Computed values

crystal	system	theory	remark	absolute IR intensity A per cell (E-field perpendicular to the surface) [km/mol]
α-cristobalite SiO2(101) with 4.9 single silanols per nm²	band of the C-C stretch of CH bonded to two C and Ru (mixed with the bend of CH bonded to two C and Ru; the higher in wavenumber of 2 such; 2 modes per cell) at the reacting site after the step O-H* + RuCpEt(CO)2 → O-Ru(C5H5)(CO)2* + C2H6, 1.6 nm² cell	PBEsol	not checked against measurements; the product may have lower forms	0.4